Formula; Case; Functional; Remark; Result
bare Si(100) slab with p(2×2) dimer buckling; "surface Si atom (bonded to 3 Si, and to I of the adsorbate; 0.5 Å below the adsorbate-free surface's top heavy atom) beside intact adsorbed SiI4, areal coverage of 0.85 per square nanometer"; HSE06 ΔSCF on r2SCAN+rVV10 geometries; "its lab check passed, but had no case like this; at best metastable, as a reacted form is lower"; "core-level Si 2p3/2 binding energy (from the vacuum level of the adsorbate-free surface, calibrated to one measured line) 105.00 eV; core-level Si 2p3/2 binding-energy shift (relative to the substrate's own line) 0.71 eV"
hydroxylated α-cristobalite SiO2(101) (single silanols, 4.9 OH/nm²); "Si atom (in Cl4H2NSi2; bonded to 3 Cl and Si) of the adsorbed product of the step O-Si(SiCl3)Cl2* + NH3 → O-Si(SiCl3)Cl(NH2)* + HCl (earlier: Si2Cl6 binds at O-H and loses Cl as HCl; SiCl3 = trichlorosilyl), areal coverage of 0.61 per square nanometer"; r2SCAN ΔSCF on r2SCAN+rVV10 geometries; "its lab check passed, but had no case like this; the product may have lower forms"; "core-level Si 2p3/2 binding energy (from the vacuum level of the adsorbate-free surface, calibrated to one measured line) 108.77 eV; core-level Si 2p3/2 binding-energy shift (relative to the substrate's own line) 0.13 eV; initial-state part of the Si 2p3/2 shift (relative to the substrate's own line) 0.89 eV; final-state (screening) part of the Si 2p3/2 shift (relative to the substrate's own line) -0.76 eV"